Computed values

WC predicts that InIr₄Sc₅ (space group #123) (remark: doubtful: it includes the strain energy of another functional's geometry) has a ΔH_f of -0.93 eV atom⁻¹.

BEEF-vdW gives the (001) surface of ThPo₂Br₂ (space group #12) (6.7 Å thin film) an IP of 5.30 eV.

DFT-r2SCAN predicts that Ge substituting for C in Hf4SiC2 (space group P21/m) (1 in 8) has a lattice parameter a of 3.444 Å, a lattice parameter b of 11.67 Å, a c-axis length of 5.834 Å, an avg. dopant–NN distance (6 neighbors) of 2.544 Å and a per-atom volume change ΔV/V_0 of 3.796 %.

DD-RSH-CAM predicts that a neutral lithium vacancy (VLi) (site 3 of 3) in CuLi₃Cl₄ (space group #160) (32-atom supercell) (remark: doubtful: a hybrid seldom loses a moment, so this one has probably kept a false state from its start) has a calculated max. energy gap near E_F of 5.706 eV, a calculated highest occupied to lowest unoccupied eigenvalue gap of 0.000 eV, a total magnetic moment per cell of 0.000 Bohr magnetons and a maximum local spin moment of 0.156 Bohr magnetons.

DFT-PBEsol gives In₂AuPd₈ (space group #12) a Debye temperature Θ_D from the average sound velocity of 279.7 K.

DFT-r2SCAN gives Al₄Ag₃ (space group #146) a lattice parameter a of 7.484 Å and a c-axis length of 7.122 Å.

r2SCAN+D3(BJ) gives Cu substituting for Zn (site 2 of 2) in Cd2ZnTe3 (space group P1) (1 in 4) a substitution energy E_sub of 1.39 eV.

optB88-vdW gives the (010) surface of Co₅Cr (space group #8) (6.2 Å thin film) (remark: doubtful: it includes the strain energy of another functional's geometry) a surface energy σ of 3.13 J/m^2.